Computed values

With GGA-PBEsol, we obtain for AgTi (space group P4/nmm) (on the lattice of TiCd) an electronic DOS in a window of about ±0.2 eV centered on the Fermi energy of 0.826 states/eV per atom.
Calculations on diamond cubic Sn (at 6 GPa) with DFT-LDA yield an electronic DOS in a window of about ±0.2 eV centered on the Fermi energy of 0.018 states/eV per atom.